Simulation summary

pristine Ru(0001), reaction Ru(EtCp)2 → C14H17Ru* + H* (by C-H scission; Ru(EtCp)2 = bis(ethylcyclopentadienyl)ruthenium) at a full inhibitor layer of imidazole (bound by imidazole → C3H3N2* + ½ H2; 4.4 per nm²), less one molecule per cell,, 1.57 nm² cell, gas at 10 Pa by transition-state theory on rev-vdW-DF2//r²SCAN+rVV10 (remark: not checked against measurements; with estimated vibrations) → Arrhenius activation energy for reaction from the adsorbed state (250 °C) 0.36 eV, log10 of the rate constant from the adsorbed state in s⁻¹ at 250 °C 9.3, log10 of the probability of reaction per gas-surface collision at 250 °C -2.6
non-crystalline Ta2O5 with 4.7 surface OH groups per square nanometer, reaction [C4H10O3P]* + Ru(tmm)(CO)3 → [C4H10O3P]Ru(tmm)(CO)2* + CO (Ru(tmm)(CO)3 = tricarbonyl(trimethylenemethane)ruthenium) at a full inhibitor layer of butylphosphonic acid (bound by BuPO3H2 + OH* → PC4H10O3* + H2O; 4.7 per nm²), 1.27 nm² cell, gas at 10 Pa by transition-state theory on ωB97M-V//r²SCAN+rVV10 (remark: not checked against measurements; a higher saddle may lie on the way; from a constrained structure, not a true saddle; one patch of a glass that a learned potential made; the slab has a lower form; with estimated vibrations) → Arrhenius activation energy for reaction from the adsorbed state (250 °C) 2.47 eV, log10 of the rate constant from the adsorbed state in s⁻¹ at 250 °C -11.1, log10 of the rate constant of the reverse reaction in s⁻¹ at 250 °C 9.9, log10 of the probability of reaction per gas-surface collision at 250 °C -23.7
pristine W(110), reaction HfCl4 → HfCl3* + Cl* at a full inhibitor layer of CF3C2H4SH (bound by CF3C2H4SH → C3H4SF3* + ½ H2; 6.1 per nm²), 1.48 nm² cell, gas at 10 Pa by transition-state theory on optB88-vdW//r²SCAN+rVV10 (remark: not checked against measurements; a higher saddle may lie on the way; an inhibitor lifts off the surface, over an unknown barrier; from a constrained structure, not a true saddle; includes a rearrangement of the surface; the inhibitors move aside, over an unknown barrier; the top may be a constrained point on the way into the layer; with estimated vibrations) → Arrhenius activation energy for reaction from the adsorbed state (250 °C) 3.17 eV, log10 of the rate constant from the adsorbed state in s⁻¹ at 250 °C -19.3, log10 of the probability of reaction per gas-surface collision at 250 °C -32.6
disordered RuO2 layer on Ru(0001), with 3.8 OH per nm² (a model of ruthenium's native oxide), reaction Ru(EtCp)2 → C14H17Ru* + H* (by C-H scission; Ru(EtCp)2 = bis(ethylcyclopentadienyl)ruthenium) at a full inhibitor layer of acetic acid (bound by AcOH + OH* → C2H3O2* + H2O; 3.8 per nm²), 1.57 nm² cell, gas at 10 Pa by transition-state theory on optB88-vdW//r²SCAN+rVV10 (remark: not checked against measurements; an unconfirmed saddle; its electronic state is in doubt; one patch of a glass that a learned potential made; with estimated vibrations) → Arrhenius activation energy for reaction from the adsorbed state (250 °C) 1.83 eV, log10 of the rate constant from the adsorbed state in s⁻¹ at 250 °C -4.0, log10 of the rate constant of the reverse reaction in s⁻¹ at 250 °C 6.5, log10 of the forward rate per site in s⁻¹ at 250 °C, ignoring the reverse reaction -6.1
pristine Co(0001), reaction Co(CO)3(NO) → O* + C3CoNO3*, 0.84 nm² cell, gas at 10 Pa by transition-state theory on optB88-vdW//r²SCAN+rVV10 (remark: r2SCAN+rVV10 missed its lab check on sticking probabilities; with estimated vibrations) → Arrhenius activation energy for reaction from the adsorbed state (250 °C) 0.61 eV, log10 of the rate constant from the adsorbed state in s⁻¹ at 250 °C 7.0, log10 of the rate constant of the reverse reaction in s⁻¹ at 250 °C -10.9, log10 of the probability of reaction per gas-surface collision at 250 °C 0.0
TiN (100), bare, reaction [C9H15N2]* + Ru(tmm)(CO)3 → [C9H15N2]Ru(tmm)(CO)2* + CO (Ru(tmm)(CO)3 = tricarbonyl(trimethylenemethane)ruthenium) at a full inhibitor layer of 1,3-diisopropylimidazol-2-ylidene (bound by IiPr → C9H15N2* + ½ H2; 1.7 per nm²), less one molecule per cell,, 1.78 nm² cell, gas at 10 Pa by transition-state theory on optB88-vdW//r²SCAN+rVV10 (remark: not checked against measurements; a lower path may exist; an upper limit; from a constrained structure, not a true saddle; other bonds change too; the true top may be higher; with estimated vibrations) → Arrhenius activation energy for reaction from the adsorbed state (250 °C) 3.09 eV, log10 of the rate constant from the adsorbed state in s⁻¹ at 250 °C -16.7, log10 of the probability of reaction per gas-surface collision at 250 °C -23.3
Si(100)-(2×1), with one H on each dimer atom, carrying the product of Mo(PhEt)2 → Mo(PhEt)* + PhEt (with further changes of bonds), reaction MoH2(PhEt)* + H2 → MoH3(PhEt·H)*, 1.18 nm² cell, gas at 10 Pa by transition-state theory on rev-vdW-DF2//r²SCAN+rVV10 (remark: not checked against measurements; a lower path may exist; the precursor's own reaction is doubtful) → Arrhenius activation energy for reaction from the adsorbed state (250 °C) 1.50 eV, log10 of the rate constant from the adsorbed state in s⁻¹ at 250 °C -3.9, log10 of the rate constant of the reverse reaction in s⁻¹ at 250 °C 3.9, log10 of the forward rate per site in s⁻¹ at 250 °C, ignoring the reverse reaction -12.2
non-crystalline HfO2 with 6.7 surface OH groups per square nanometer, reaction O-H* + HfCp(NMe2)3 → O-Hf(C5H5)(NMe2)2* + HNMe2 (HfCp(NMe2)3 = (cyclopentadienyl)tris(dimethylamido)hafnium) at a full inhibitor layer of trimethoxy(phenyl)silane (bound by SiPh(OMe)3 + H* → SiC8H11O2* + CH4O; 2.5 per nm²), less one molecule per cell,, 1.19 nm² cell, gas at 10 Pa by transition-state theory on HSE06-D3(BJ)//r²SCAN+rVV10 (remark: not checked against measurements; a surface atom is drawn up, over an unknown barrier; an unconfirmed saddle; one patch of a glass that a learned potential made; the reference layer relaxed to a lower form; the top may be a constrained point on the way into the layer; with estimated vibrations) → Arrhenius activation energy for reaction from the adsorbed state (250 °C) 1.46 eV, log10 of the rate constant from the adsorbed state in s⁻¹ at 250 °C -3.4, log10 of the rate constant of the reverse reaction in s⁻¹ at 250 °C 8.4, log10 of the probability of reaction per gas-surface collision at 250 °C -12.5